With vdW-DF2, we obtain for methyl alcohol adsorbed on an uncovered ruthenium (0001) surface (not dissociated, surface concentration 0.99E14 cm-2) (remark: the same calculation in r2SCAN+rVV10 missed its lab check) an adsorption energy (negative if bound) of -0.58 eV.

With r2SCAN+rVV10//rev-vdW-DF2, we obtain for surface-bound CH3CH2CH2CH3 on (210)-oriented HfSi (silicon termination, axial lengths b < c < a) (remark: the same calculation in rev-vdW-DF2 missed its lab check) an adsorption energy (negative if bound) of -0.60 eV and a formation energy (against CH4(g) and H2(g)) of 1.61 eV.